With r2SCAN ΔSCF on r2SCAN+rVV10 geometries, we obtain for a surface Ru atom (bonded to 6 Al and 4 Ru, and to O of the adsorbate; level with the adsorbate-free surface's top heavy atom) beside intact adsorbed Ti(OMe)4 on bare RuAl(110) (coverage 1.00 per nm²) (remark: its lab check passed, but had no case like this; its calibration, in a metal, may not carry over) a core-level Ru 3d5/2 binding energy (from the Fermi level, calibrated to one measured line) of 278.84 eV.
Calculations on a surface Ru atom (bonded to 9 Ru, and to Cl of the adsorbate; level with the adsorbate-free surface's top heavy atom; one of 4 alike) beside intact adsorbed HfCp2Cl2 on bare Ru(0001) slab (adsorbate coverage of 0.99 per nm²) with RPBE ΔSCF on r2SCAN+rVV10 geometries (remark: its lab check passed, but had no case like this; at best metastable, as a reacted form is lower) yield a core-level Ru 3d5/2 binding energy (from the Fermi level, calibrated to one measured line) of 279.72 eV and a core-level Ru 3d5/2 binding-energy shift (relative to the substrate's own line) of -0.27 eV.